PBE0-D3(BJ)/SMD//B3LYP-D4 predicts that the aqueous cleavage of the Si-N bond of Si(OH)3-NHSiF3 (a cluster model of silicon nitride) by HF2⁻ (3 further explicit waters, etchant at 1 mol/L, associative path) (remark: this method missed its lab check; a lower path may exist; ωB97M-V's Si-N barriers are far below those from measured etch rates) has a largest free energy barrier at 25 °C measured from the reactants or any preceding minimum of 75.2 kJ/mol and a base-10 logarithm of the per-bond Eyring rate in s⁻¹ at 25 °C and an etchant concentration of 1 mol L⁻¹ of -0.4.
ωB97M-V/C-PCM//B3LYP-D4 predicts that the aqueous cleavage of the Ge-H bond of Ge(GeH3)2(SiH3)-H (a cluster model of SiGe) by OH⁻ (3 further explicit waters, etchant at 1 mol/L, direct path with no adduct) (remark: this method missed its lab check; ωB97M-V's barriers for Ge and SiGe are far above those from measured etch rates) has a largest free energy barrier at 25 °C measured from the reactants or any preceding minimum of 125.6 kJ/mol and a base-10 logarithm of the per-bond Eyring rate in s⁻¹ at 25 °C and an etchant concentration of 1 mol L⁻¹ of -9.2.